First-principles data

We ran r2SCAN on orthorhombic ordered MoSi₀.₅Ge₀.₅ (space group Cmmm, #65) and found that its mass density is 8.181 g/cc, its nearest-neighbor distance averaged over all atoms is 2.527 Å, its cell length a is 3.297 Å, its unit-cell parameter b is 4.616 Å, its cell parameter along the c axis is 7.805 Å and its avg. NN distance at the Mo site (12 neighbors) is 2.805 Å.
When triclinic ordered Al₁.₂₅Ga₀.₇₅O₃ (space group P1, #1) is calculated with r2SCAN, the mass density is 5.125 g/cc, the nearest-neighbor distance averaged over all atoms is 1.879 Å, the cell length a is 4.866 Å, the unit-cell parameter b is 4.997 Å, the cell parameter along the c axis is 7.144 Å and the average bond length from Ga to its 6 closest atoms is 2.009 Å.